Calculated properties

crystal  symmetry  system  method  result
Sr2ZnO2Br2  No. 12  -1% equibiaxial strain in (100)  DFT (PBEsol)  lowest optical phonon at the zone centre (negative if imaginary) 62.79 cm⁻¹; mean electronic relative permittivity 3.914; long-wavelength refractive index (mean over directions) 1.978
SnGe3S8  P1  -  r2SCAN meta-GGA  mean electron mass 0.53 m_e